Compound	Symmetry	Case	Theory	Remark	Triply degenerate eigenvalue of the elastic dipole tensor (> 0 for dilatation of the crystal) [eV]
rock-salt TiC	Fm-3m	Sc on Ti's site	RPBE	not checked against measurements	6.5